{"formula": "rhombohedral InGaZnO4 (R3m) with Hf substituting for 11.1% of the Ga (1.4×10²¹ dopants per cm³)", "case": "non-SOC calculation, crystal with distinct Ga and Zn layers, ordered array of charge-neutral dopants, undoped lattice constants from r2SCAN", "xc": "TASK on r2SCAN geometries", "remark": "the same calculation in HSE06 missed its lab check", "E_F − E_V [eV]": 3.959, "increase in the optical absorption threshold energy [eV]": 1.304, "electron optical effective mass [m_0]": 0.479, "ħω_p [eV]": 1.98}
{"formula": "heavily Sn-doped In2O3 (Ia-3) with 3.12% substitution on the In sublattice (9.5×10²⁰ cm⁻³)", "case": "neutral impurity under periodic boundary conditions, site surrounded by 6 O, site-symmetry group -3, cell held at the undoped r2SCAN lattice, without spin-orbit coupling", "xc": "TASK on r2SCAN geometries", "remark": "the same calculation in HSE06 missed its lab check; another form is close in energy, and other methods may prefer it", "E_F − E_V [eV]": 3.684, "increase in the optical absorption threshold energy [eV]": 1.030, "electron optical effective mass [m_0]": 0.398, "ħω_p [eV]": 1.82}